Simulation summary

Formula & Space group & Functional & Directional harmonic mean hole mass ⟨1/m$_h$*⟩⁻¹ [m_e] \\
\hline
As$_2$SO$_2$ & C2 & rev-vdW-DF2 & 0.927 \\